First-principles data

| compound | symmetry | case | theory | calculated minimum vertical band gap [eV] |
|---|---|---|---|---|
| AgNa4Cl5 | Immm, No. 71 | - | PBEsol | 2.936 |
| Li8ZrO6 | R-3, No. 148 | +5.4% shear strain between [11-20] and [1-100] | HSE06@PBE | 7.131 |
| ordered Hf0.25Zr0.75O2 | P-4m2, No. 115 | - | r²SCANh | 5.538 |
| ordered In0.6Ga0.4As | I-4m2, No. 119 | - | HSE03 | 0.202 |